First-principles data

- tetragonal YSi2(103)/tetragonal CoPt(001) stack: r2SCAN+rVV10 work of interfacial separation 4.04 J/m2, smallest cross-interface atomic separation 2.34 Å, CPD -0.937 eV
- orthorhombic Ni2Ge(101)/tetragonal Zr9S2(101) stack: r2SCAN+rVV10 work of interfacial separation 3.88 J/m2, smallest cross-interface atomic separation 2.30 Å, CPD 1.39 eV
- Tl(0001) on GeO2(0001) (quartz structure): r2SCAN+rVV10 film–substrate separation 3.12 Å
- cubic AlAs(110)/trigonal CaCd2P2(10-11) stack: r2SCAN+rVV10 work of interfacial separation 0.514 J/m2, smallest cross-interface atomic separation 2.46 Å, interfacial dipole shift 0.913 eV
- orthorhombic VB(010)/hexagonal WC(10-10) stack: r2SCAN+rVV10 work of interfacial separation 7.05 J/m2, smallest cross-interface atomic separation 2.12 Å, CPD -1.11 eV
- orthorhombic WTe2(001)/cubic TiN(100) stack: r2SCAN+rVV10 work of interfacial separation 0.814 J/m2, smallest cross-interface atomic separation 2.88 Å, CPD 1.78 eV
- tetragonal Sr2TiO4(001)/TiO2(112) (I41/amd): r2SCAN+rVV10 with HSE06 band edges band offset VBM(film) − VBM(substrate) 2.64 eV, band offset CBM(film) − CBM(substrate) 2.58 eV
- hexagonal BeO(10-10)/tetragonal MgF2(110) stack, fit 2: r2SCAN+rVV10 work of interfacial separation 0.621 J/m2, smallest cross-interface atomic separation 1.62 Å, interfacial dipole shift -0.567 eV
- cubic YZn(110)/orthorhombic SrCaSn(100) stack, fit 3: r2SCAN+rVV10 smallest cross-interface atomic separation 3.01 Å, interfacial dipole shift 1.60 eV
- InxGa1−xAs (x = 0.5)/In0.375Al0.5625Ga0.0625As interface on InP(001): HSE06 + spin-orbit coupling band offset CBM(second layer) − CBM(first layer) 0.564 eV, band offset VBM(first layer) − VBM(second layer) 0.265 eV, calculated Eg(first layer) 0.652 eV, calculated Eg(second layer) 1.48 eV
- Fm-3m Pd(111) on Pnma GeS(100): r2SCAN+rVV10 smallest cross-interface atomic separation 2.37 Å, interfacial dipole shift 1.07 eV
- P4/nmm Bi2OS2(001) on P-62m SrP(10-10): r2SCAN+rVV10 work of interfacial separation 0.856 J/m2, smallest cross-interface atomic separation 2.94 Å, interfacial dipole shift 1.40 eV